the Os(CO)₄Cl₂ crystal (molecular crystal in the C2/c structure, primitive cell of 2 formula units) was studied in rev-vdW-DF2 (remark: this method missed its lab check on differences between like compounds; this functional's sublimation energies depend on the pseudopotentials), where its static-lattice sublimation energy equals 91.0 kJ mol⁻¹, its sublimation enthalpy ΔH_sub at 298 K equals 85.8 kJ mol⁻¹, its negative of the intermolecular lattice energy equals 99.4 kJ mol⁻¹ and its energy of the gas-phase optimised molecule relative to the isolated molecule in its crystal conformation equals -8.4 kJ mol⁻¹. a (Si2Ga)≡N• dangling bond near the Si₃N₄/polar GaN interfaces (amorphous Si₃N₄ on GaN(0001) (Ga face), interface no. 1, 1.3 Å from the interface into the Si₃N₄) was studied in HSE06 (remark: one site in one model; shallow levels aren't counted; the carrier is trapped on other atoms nearby), where its stable charge state at the VBM of GaN equals 1 e and its stable charge q at the GaN conduction-band edge Fermi level position equals -1 e. a Ga vacancy near the interface of SiO2 on the polar faces of GaN (6.0 Å into the GaN from interface 1, the Ga face, (0001), of GaN against SiO2, at a site bonded to 4 N) was studied in HSE06 (remark: one site in one model; the defect moves or rebonds away from this site), where its spin-only total magnetic moment of the supercell, charge state +1 equals 0.00 Bohr magnetons and its shortest N-N distance across the vacancy in charge state +1 equals 1.51 angstrom. An O atom (bonded to 4 In; 2.87 Å from the defect) at interstitial H (charge +1; as a hydroxyl; nearest metals In at 2.5 Å, In at 2.6 Å, In at 2.7 Å, In at 2.8 Å and In at 2.9 Å) in amorphous In2O3 was studied in r²SCAN (remark: such values missed their lab check; a learned potential made the glass), where its NQCC C_Q for ¹⁷O equals -2.93 MHz and its asymmetry parameter η of the electric field gradient tensor equals 0.80. H₃PO₄-mediated aqueous Si–O bond hydrolysis in the SiF₃-OSi(NH₂)₃ cluster model of SiO_xN_y (3 additional explicit waters, etchant concentration 1 mol/L, associative mechanism, alternative to the lowest-energy path located) was studied in r2SCAN-D4/SMD//B3LYP-D4 (remark: this method missed its lab check; rough, as a constrained structure stands in for a saddle), where its Δ‡G at 25 °C (greatest increase from the reactants or any preceding local minimum) equals 37.8 kJ mol⁻¹. Si on C's site near the interface of nitrided SiO2 on the polar faces of 4H-SiC (5.8 Å into the 4H-SiC from interface 2, the C face, (000-1), of 4H-SiC against nitrided SiO2, at a site bonded to 4 Si) was studied in TASK (remark: one site in one model; the same calculation in HSE06 missed its lab check), where its (+1/0) charge transition level above the VBM of 4H-SiC equals 0.12 eV. The V_Zn–Al_Zn center in wurtzite ZnO (charge -1, C1 symmetry, atom: the defect's Al, with 4 O as neighbours) was studied in r²SCAN (remark: the defect has a further local mode, which wasn't calculated), where its ωE (stiffest axis, all other atoms clamped) equals 561 cm^-1, its ν̃_E (intermediate-stiffness axis, all other atoms fixed) equals 490 cm^-1 and its ν̃_E (softest axis, all other atoms fixed) equals 475 cm^-1. Within ωB97M-V//ωB97X-D3(BJ), gaseous Mg(OH)(hfac) (name: (hexafluoroacetylacetonato)(hydroxo)magnesium) is found to have a carbon 2p content of the orbital containing the added electron in the relaxed negative ion of 62 %, an oxygen 2p content of the orbital containing the added electron in the relaxed negative ion of 28 %, a fluorine 2p content of the orbital containing the added electron in the relaxed negative ion of 5 %, an excess-electron orbital weight outside the occupied free-atom shells (relaxed anion) of 4 % and an RMS orbital radius of the additional electron in the relaxed negative ion of 2.0 angstrom. The etch step *Mg + *OH + HCl(g) + H2O(g) → *Mg-Cl + H2O(g) + H2O(g) (HCl turning OH into H2O, with H2O as the proton's relay) on hydroxylated MgO (111) at a bridging-OH coverage of 13.1 per square nanometre (simulation box with 0.91 nm² in-plane area) was studied in RPBE//r2SCAN+rVV10 (remark: not checked against measurements; a higher saddle may lie on the way; a lower path may exist; the saddle covers only a later part of the step; the saddle may be that of another motion), where its barrier from an intermediate, ΔEa equals 0.41 eV, its relative TS energy (separated reactants = 0) equals -0.64 eV and its overall Ea (max. rise from any state to a later one, incl. desorption) equals 0.80 eV. Within RPBE//r2SCAN+rVV10, the reaction Zr* + 4 F* + SiBr4(g) → Zr vacancy + ZrF3Br(g) + SiFBr3(g) at a top Zr atom (originally bonded to 6 F) on amorphous ZrF₄ (a-ZrF₄) (periodic surface cell, 1.39 nm² in area) (remark: r2SCAN+rVV10 missed its lab check on which materials etch; one site of one small amorphous model) is found to have an overall reaction energy per removed atom of 1.11 eV. Interstitial Ru in 4H-SiC (P63mc) (4H polytype, charge +1, spin 1/2, about Cs symmetry, nucleus: Si with 4 C at 1.78 to 2.02 Å and 1 Ru at 2.14 Å, 2.14 Å from the atom with the most spin) was studied in PBEsol on HSE06 geometries, where its integrated spin magnetization in the atom's Voronoi volume equals 0.039 electrons. An O atom (in CH3O2; bonded to H and C) of reacted HCOOH (turned into CH3O2 (with H from the slab, on Si)) on Si(110) with a full monolayer of H, one bound to each top Si atom (adsorbate coverage of 0.80 per nm²) was studied in HSE06 ΔSCF on r2SCAN+rVV10 geometries (remark: other products may be lower), where its O 1s core ionization energy (relative to the vacuum level of the surface with no adsorbate, calibrated using one experimental peak) equals 537.77 eV. Within TASK on r2SCAN+rVV10 geometries, (001)-oriented polar orthorhombic Hf₀.₅Zr₀.₅O₂ (space group Pca2_1) between short-circuited titanium-terminated TiN(111) electrodes (film 8 cation planes thick, ordered alloy, rock-salt TiN strained in-plane to the film, abrupt one-domain model, polarization measured against cubic fluorite, Nb-for-metal substitution in the electrode's first plane at the top interface, polarization away from the top interface) (remark: the same calculation in HSE06 missed its lab check; the film became distorted at an interface) is found to have an n-type Schottky barrier with polarisation pointing away from the interface of 1.24 eV, a φBn at the interface where P points from the film into the electrode of 0.51 eV, a hole Schottky barrier height with polarization pointing away from the interface of 4.07 eV and a p-type Schottky barrier with polarisation pointing towards the interface of 4.80 eV. Te_Ge in diamond-cubic Ge (Fd3̄m) (electrically neutral) was studied in r²SCAN, where its off-center displacement of Te equals 0.00 angstrom. One impact of a neutral 25 eV H atom on rearranged form of bare β-Si3N4(0001) (incident along the normal, aimed at a point 0.1 Å from the highest Si atom, on a line that passes 0.10 Å from Si 0.6 Å below the top and 1.66 Å from N at the top, slab at 0 K, depths below the host's highest atom, negative above it) was studied in r2SCAN molecular dynamics (remark: the pseudopotentials make the closest collision's repulsion too low; one trajectory, not a mean), where its kinetic energy of the substrate at t = 0.1 fs equals 0.00 eV, its kinetic energy of the substrate at t = 1 fs equals 0.00 eV, its kinetic energy of the substrate at t = 1.9 fs equals 0.00 eV, its kinetic energy of the substrate at t = 2.9 fs equals 0.00 eV, its kinetic energy of the substrate at t = 4 fs equals 0.69 eV and its kinetic energy of the substrate at t = 4.6 fs equals 2.03 eV. An O atom (bonded to 3 Ga; 2.83 Å from the defect) at interstitial H (charge +1; as a hydroxyl; nearest metals Ga at 2.4 Å, Zn at 2.6 Å, Ga at 2.6 Å, Zn at 3.1 Å and Ga at 3.1 Å) in amorphous Ga-Zn oxide (Ga:Zn = 5:1) was studied in LAK on r2SCAN geometries (remark: such values missed their lab check; a learned potential made the glass; includes a lasting rearrangement of the glass), where its NQCC C_Q for ¹⁷O equals 5.40 MHz.